Simulation summary

Q: What does r2SCAN+rVV10 give for RbNaLiP (R3m)?
A: The V/N is 28.1 Å³ per atom.

Q: What does r²SCAN give for Mg5RhAu4 (P4/mmm, No. 123)?
A: The V/N is 16.9 Å³ per atom.

Q: What does r2SCAN+rVV10 give for KSeH (P2_1/m, No. 11)?
A: The V/N is 24.9 Å³ per atom.

Q: What does r²SCAN give for ScRhZn (Cmcm)?
A: The V/N is 16.5 Å³ per atom.

Q: What does r²SCAN give for ScFe4Ga4Al4 (I4/mmm, No. 139)?
A: The V/N is 14.3 Å³ per atom.

Q: What does r²SCAN give for SrNbF6 (C2, No. 5)?
A: The V/N is 17.1 Å³ per atom.

Q: What does r2SCAN+U give for Ba2UNpO6 (P-1, No. 2)?
A: The V/N is 17.2 Å³ per atom.

Task: estimate the r2SCAN+rVV10 result for In3Se2S2 (C2/m, No. 12).
Answer: V/N 27.7 Å³ per atom

Task: estimate the r²SCAN result for PbMn4S8 (R-3m).
Answer: V/N 22.2 Å³ per atom

Task: estimate the r2SCAN+U result for K3AgNi2F9 (C2/m, No. 12).
Answer: V/N 14.0 Å³ per atom

Task: estimate the r²SCAN result for AuInGa3 (P2_1/m, No. 11).
Answer: V/N 20.4 Å³ per atom

Task: estimate the r2SCAN+rVV10 result for Cs2Rb2Sb2O5 (Cm, No. 8).
Answer: V/N 24.7 Å³ per atom